Computed values

Calculations on InGa2Al2P5 (space group I-4m2) (on the lattice of InGa2Al2As5) with r2SCAN+D3(BJ)-ATM+SOC yield a calculated band gap of 1.46 eV.

With HSE06, we obtain for Pb3Zn2S2Se3 (space group R3m) a calculated band gap of 1.20 eV.